- MnFe3CoPd2Ni [C2/m, #12]: HISS (remark: doubtful: it includes the strain energy of another functional's geometry) energy of mixing from Fe4CoPd2Ni and Mn4CoPd2Ni in the I4/mmm structure 3.469 meV/atom